DFT results

We ran rev-vdW-DF2 on c-[C(CH2CH3)(O)CCCCH]* → CH3CH2C(C)(O)CHCC* on Ru(10-15) (remark: the barrier may be too low, as DFT didn't follow the whole path) and found that its transition-state C–C bond length for the bond being broken is 1.93 Å, its transition-state imaginary-mode wavenumber with immobile slab atoms, sign dropped is 193 cm^-1, its net Bader charge of the adsorbate at the transition state is -1.62 e and its zero-point energy correction to the forward activation energy is -0.05 eV. We ran rev-vdW-DF2 on c-[C(CH3)(O)CHCHCHCH]* → CH3C(O)CHCHCHCH* on Ir(111) and found that its transition-state C–C bond length for the bond being broken is 2.21 Å, its transition-state imaginary-mode wavenumber with immobile slab atoms, sign dropped is 403 cm^-1, its net Bader charge of the adsorbate at the transition state is -0.43 e and its zero-point energy correction to the forward activation energy is -0.08 eV.